DFT results

crystal & case & method & remark & result \\
\hline
clean p(2×2)-reconstructed Si(100) surface with asymmetric dimers & band of the antisymmetric N-C stretch of CH3 bonded to N (mixed with the bend of CH bonded to two C and Hf; rock of CH3 bonded to N; the 3rd highest in wavenumber of 3 such; one mode per cell) at the reacting site after the step HfCp(NMe2)3 → Hf(C5H5)(NMe2)2* + NMe2*, A$_{cell}$ = 1.2 nm² & rev-vdW-DF2 & the product may have lower forms & harmonic wavenumber 1005 cm-1 \\
α-cristobalite SiO$_{2}$(101) surface with 4.9 single silanol groups per nm² & band of the Si-O stretch of OH bonded to Si (mixed with the bend of OH bonded to Si; motion of the slab's own bonds; the higher in wavenumber of 2 such; one mode per cell) at the reacting site before the step O-HfCl2(OH)* + H2O → O-HfCl(OH)2* + HCl (earlier: HfCl4 binds at O-H and loses Cl as HCl, then H2O replaces the grafted group's Cl with OH, releasing HCl), A$_{cell}$ = 1.6 nm² & r²SCAN+rVV10 & such values missed their lab check in r2SCAN+rVV10 & harmonic wavenumber 997 cm-1; harmonic wavenumber after deuteration (H → D) 955 cm-1 \\
amorphous InGaZnO$_{4}$ with 6.9 OH/nm² & band of the antisymmetric deformation of CH3 bonded to C (6 modes per cell) at the reacting site before the step O-SiH2(NHtBu)* + H2O → O-SiH2(OH)* + tBuNH2 (earlier: SiH2(NHtBu)2 binds at O-H and loses NHtBu as tBuNH2), A$_{cell}$ = 1.2 nm² & rev-vdW-DF2 & such values missed their lab check in r2SCAN+rVV10; one small patch, and a learned potential made the glass & harmonic band position averaged over modes with intensities as weights 1448 cm-1 \\
bare Ru(0001) & band of the symmetric C-H stretch of CH3 bonded to Al (one mode per cell) at the reacting site after the step AlMe2(OiPr) → AlMe(OiPr)* + Me*, 1.0 nm² cell & rev-vdW-DF2 & such values missed their lab check in r2SCAN+rVV10; the product may have lower forms & harmonic wavenumber 2920 cm-1 \\
hydroxylated (0001) surface of α-Al$_{2}$O$_{3}$ at a bridging OH coverage of 15.3 nm⁻² & band of the O-H stretch of weakly hydrogen-bonded OH bonded to two Al (the higher in wavenumber of 2 such; one mode per cell) at the reacting site before the step O-SiMe3* + Al2Me6 → O-Al2Me5* + SiMe4 (earlier: SiMe3(NMe2) binds at O-H and loses NMe2 as HNMe2), A$_{cell}$ = 1.4 nm² & rev-vdW-DF2 & such values missed their lab check in r2SCAN+rVV10 & harmonic wavenumber 3753 cm-1 \\
β-Si$_{3}$N$_{4}$(0001) with surface densities of 6.0 nm⁻² for NH$_{2}$ and 6.0 nm⁻² for NH & band of the rock of NH2 bonded to Si (the 3rd highest in wavenumber of 3 such; one mode per cell) at the reacting site after the step N-HfCl(NH2)2* + NH3 → N-Hf(NH2)3* + HCl (earlier: HfCl4 binds at N-H and loses Cl as HCl, then NH3 replaces the grafted group's Cl with NH2, releasing HCl (twice)), A$_{cell}$ = 1.5 nm² & r²SCAN+rVV10 & such values missed their lab check in r2SCAN+rVV10; the product may have lower forms; less sure, as it couples to atoms that were held & harmonic wavenumber 874 cm-1; harmonic wavenumber after deuteration (H → D) 706 cm-1 \\
(-111) facet of monoclinic HfO$_{2}$ hydroxylated to 2.3 terminal and 2.3 bridging OH sites per nm² & band of the symmetric C-F stretch of CF bonded to C and two F (mixed with the skeletal bend at C bonded to C and two O; C-C stretch of C bonded to C and two O; one mode per cell) at the reacting site after the step OH* + CF3COOH → O2CCF3* + H2O, A$_{cell}$ = 1.3 nm² & r²SCAN+rVV10 & such values missed their lab check in r2SCAN+rVV10; the product may have lower forms & harmonic wavenumber 851 cm-1; harmonic wavenumber after deuteration (H → D) 851 cm-1 \\
GaN & Mn on the Ga site adjacent to a Be interstitial defect, charge +2, Cs symmetry, local vibrational mode: the 3rd highest of 7, mostly of atoms other than the defect's Be, in a phonon gap & r2SCAN & its lab check passed, but had no case like this & harmonic wavenumber 516 cm-1 \\